Simulation summary

crystal, space group, case, method, average volume per atom [A^3/atom]
SiSSe, "Ima2, orthorhombic", external pressure of 8 GPa, HSE06+D3, 20.3
Zr2MoAu, "P4/mmm, tetragonal", -, mBEEF, 18.9